| Crystal | Space group | Functional | Result |
|---|---|---|---|
| YTl2BiSe4 | P2/m, No. 10 | SevenNet-0 (machine-learned potential) | modulus of rigidity (Hill average) 14.34 GPa; polycrystalline Young's modulus (Hill) 37.79 GPa; maximum zone-centre phonon frequency ω_max of the modelled cell 148.1 cm^-1; polycrystalline Poisson's ratio ν (Hill average) 0.318; longitudinal wave velocity of the polycrystalline aggregate 2.768 km s⁻¹; polycrystalline transverse sound velocity 1.430 km s⁻¹ |
| Ba2AlGeP | P21/m, No. 11 | DFT (PBEsol) | computed bandgap energy 0.00 eV |